Computed values

## C-for-Si substitution in the near-interface region of the SiO2/4H-SiC(1-100) stack, 0.3 Å deep in the a-SiO2 layer measured from interface 1, bonded to 1 C and 3 O
HSE06 results
remark: one site in one model; includes a wider rearrangement of the stack; involves a charge that breaks a bond of the interface's own; this method missed its lab check
defect effective U parameter centered on charge state -1: -2.13 eV